DFT results

1. Bi2O2Se (#139), +0.75% uniaxial strain parallel to [100]: r²SCAN0 computed energy band gap 1.99 eV
2. chalcopyrite MgSiAs2, (100) plane strained biaxially by -4.5%: optB86b-vdW atomic volume 22.6 Å^3/atom